Simulation summary

B2NP (P-6m2), at 2 GPa
functional: GFN1-xTB (tight binding)
remark: doubtful
directional harmonic mean hole mass ⟨1/m_h*⟩⁻¹: 0.206 m_e

monoclinic Zn4Se2STe (#6), +0.75% biaxial strain in the (010) plane
functional: PBEsol
directional harmonic mean hole mass ⟨1/m_h*⟩⁻¹: 0.227 m_e
strain energy E_s: 0.741 meV per atom
direction-averaged in-plane stress σ_ip (positive for tension): 0.894 GPa

trigonal Pb2SSe (#156)
functional: TPSS
directional harmonic mean hole mass ⟨1/m_h*⟩⁻¹: 0.291 m_e

Ga2Al5As5Sb2 (R3m)
functional: PBEsol
remark: doubtful: the gap is so narrow that the bands may be inverted
directional harmonic mean hole mass ⟨1/m_h*⟩⁻¹: 0.162 m_e

trigonal Al2PAs (#156), +3.6% shear strain between [1-100] and [0001]
functional: mBJ
directional harmonic mean hole mass ⟨1/m_h*⟩⁻¹: 0.399 m_e

hexagonal RbCdBr3 (#194)
functional: r2SCAN
remark: doubtful
directional harmonic mean hole mass ⟨1/m_h*⟩⁻¹: 0.970 m_e

SiGe5N8 (Pm), +3% biaxial strain in the (001) plane, other dimensions held
functional: PBEsol
directional harmonic mean hole mass ⟨1/m_h*⟩⁻¹: 1.383 m_e
strain energy E_s: 29.10 meV per atom
direction-averaged in-plane stress σ_ip (positive for tension): 12.38 GPa

Sn3ZnO4 (R3m), at 0.5 GPa
functional: rev-vdW-DF2
directional harmonic mean hole mass ⟨1/m_h*⟩⁻¹: 1.405 m_e

trigonal Ga2AlBN4 (#156)
functional: LDA
directional harmonic mean hole mass ⟨1/m_h*⟩⁻¹: 0.614 m_e

BiGaO3 (I4/mcm)
functional: mBJ
directional harmonic mean hole mass ⟨1/m_h*⟩⁻¹: 1.797 m_e

Ag2O3 (Fdd2), +0.8% uniaxial strain along [001]
functional: PBE
directional harmonic mean hole mass ⟨1/m_h*⟩⁻¹: 3.405 m_e
strain energy E_s: 0.009 meV per atom
axial stress under uniaxial loading (tensile positive): 0.234 GPa

SnCdSe2, sheet, +3% uniaxial strain along a shortest lattice vector
functional: PBE
directional harmonic mean hole mass ⟨1/m_h*⟩⁻¹: 0.699 m_e
strain energy E_s: 3.351 meV per atom
uniaxial stress as force per unit width (positive for tension): 0.664 N/m

ZnHgBr4, nanosheet
functional: SCAN
directional harmonic mean hole mass ⟨1/m_h*⟩⁻¹: 0.775 m_e

GeSi3O8 (C2/m), +1% biaxial strain in the (100) plane
functional: WC
directional harmonic mean hole mass ⟨1/m_h*⟩⁻¹: 1.264 m_e

rhombohedral InGa2AlO6 (#146), -0.5% biaxial strain in the (0001) plane
functional: PBE
remark: doubtful
directional harmonic mean hole mass ⟨1/m_h*⟩⁻¹: 1.500 m_e

PbLa2TiO6 (R-3)
functional: PBE
directional harmonic mean hole mass ⟨1/m_h*⟩⁻¹: 0.865 m_e
Voigt–Reuss–Hill shear modulus: 41.39 GPa
polycrystalline Young's modulus (Hill): 108.1 GPa
second-order elastic constant C11: 196.6 GPa
second-order elastic constant C12: 93.91 GPa

Sc2Se2Te, nanosheet
functional: PBEsol
directional harmonic mean hole mass ⟨1/m_h*⟩⁻¹: 0.171 m_e

orthorhombic Pb3HfTi2O9 (#65)
functional: PBE
remark: doubtful
directional harmonic mean hole mass ⟨1/m_h*⟩⁻¹: 0.498 m_e

tetragonal CaSrSn2O6 (#123), at 3 GPa
functional: BLYP
remark: doubtful
directional harmonic mean hole mass ⟨1/m_h*⟩⁻¹: 1.064 m_e

rhombohedral Bi4S3Te3 (#160), -2% uniaxial strain along [1-100]
functional: PBE+D3(BJ)
directional harmonic mean hole mass ⟨1/m_h*⟩⁻¹: 0.413 m_e
strain energy E_s: 2.273 meV per atom
axial stress under uniaxial loading (tensile positive): -1.226 GPa

trigonal GaAlAs2 (#156), -0.75% biaxial strain in the (0001) plane
functional: PBEsol
directional harmonic mean hole mass ⟨1/m_h*⟩⁻¹: 0.166 m_e
strain energy E_s: 1.383 meV per atom
direction-averaged in-plane stress σ_ip (positive for tension): -1.258 GPa

NaHHf2O5 (Cm)
functional: PBE
remark: doubtful
directional harmonic mean hole mass ⟨1/m_h*⟩⁻¹: 1.611 m_e

YScInN3 (P3m1)
functional: PBE
remark: doubtful
directional harmonic mean hole mass ⟨1/m_h*⟩⁻¹: 0.419 m_e

monoclinic Lu2GaAlO6 (#12)
functional: LAK
directional harmonic mean hole mass ⟨1/m_h*⟩⁻¹: 2.173 m_e